First-principles data

Zn2MnTa2O8 (C2/c); r2SCAN+U; root-mean-square displacement of Zn along one axis at 0 K: 0.043 angstrom; root-mean-square displacement of Mn along one axis at 0 K: 0.044 angstrom; root-mean-square displacement of Ta along one axis at 0 K: 0.028 angstrom; root-mean-square displacement of O along one axis at 0 K: 0.055 angstrom